When Cr on Sn's site in TiSnO4 (I41md) is calculated with HSE06, the ε(+1/+2) − Ev is 0.35 eV, the Ec − ε(+1/+2) is 3.08 eV, the ε(0/+1) − Ev is 0.67 eV, the Ec − ε(0/+1) is 2.76 eV, the ε(-1/0) − Ev is 1.23 eV and the Ec − ε(-1/0) is 2.20 eV.